Calculated properties

Q: What does strained cells' levels (r²SCAN, without spin-orbit coupling) give for stannite-type Ag2ZnGeS4 (temperature: 900, bands: hse06, carriers: holes, doping: 19)?
A: The hole deformation potential Ξ$_h$ is 2.7 eV.

Q: What does r²SCAN, for the best-conducting or the mean polarisation give for Cs$_2$Au in I4/mmm, #139 (remark: above a zero of ε1 at 0.73 eV that is too damped to count)?
A: The first plasmon energy E$_p$ (best-conducting or mean polarisation) is 7.60 eV.

Q: What does r2SCAN give for YCo$_3$O$_6$ in P2$_1$/c, #14?
A: The ΔH$_f$ is -2.0 eV/atom.

Task: estimate the r²SCAN's bands fitted to HSE06's (with spin-orbit coupling) result for Ba$_2$PI in R$\bar{3}$m, #166 (temperature: 300, bands: hse06, carriers: holes, doping: 19).
Answer: bandgap of the input band structure (HSE06 with SOC) 1.88 eV